Simulation summary

Task: estimate the r2SCAN result for a GaAu$_{2}$MgSr(0 0 1) slab in #119 (terminated by a half-occupied layer of Au over Sr and, on the other side, terminated by a half-occupied layer of Au over MgGa).
Answer: γ$_{avg}$ 0.94 J m-2 and isotropic part of the mean tensile surface stress 0.4 N/m

Q: What does r2SCAN give for a SnAgLa$_{3}$S$_{7}$(0001) slab in #173 (terminated by Sn over 3 S and, on the other side, terminated by S over 3 La)?
A: The γ$_{avg}$ is 0.76 J m-2 and the isotropic part of the mean tensile surface stress is 1.0 N/m.

Q: What does r2SCAN give for the (100) surface of MgAu5Ga in P4/mmm (ending in MgAu2 over Au3Ga and, on the other side, ending in Au3Ga over MgAu2)?
A: The γ$_{avg}$ is 0.96 J m-2 and the isotropic part of the mean tensile surface stress is 1.6 N/m.

Task: estimate the r2SCAN result for the (10-11) surface of NiPt2Ag in R-3m (ending in Ag over Pt and, on the other side, ending in Pt over Ni).
Answer: γ$_{avg}$ 1.68 J m-2 and isotropic part of the mean tensile surface stress 2.1 N/m